{"formula": "P4Se3S3", "sg": "#4", "xc": "PET-OMat-S+D3(BJ) (machine-learned potential)", "remark": "doubtful: it relaxed to a cell whose proportions differ from the given one's by over 8%", "bulk modulus [GPa]": 18}
{"formula": "InGa2BNP3", "sg": "P1", "xc": "MACE-MPA-0 (machine-learned potential)", "bulk modulus [GPa]": 77}
{"formula": "Fe2PtCo5Ni", "sg": "#8", "xc": "EAM (force field)", "bulk modulus [GPa]": 174}
{"formula": "cubic CdS", "sg": "#216", "xc": "DFT-r2SCAN", "bulk modulus [GPa]": 61, "measured": "CdS (greenockite, P63mc): bulk modulus = 62.7 GPa (single crystal, 298 K, adiabatic)"}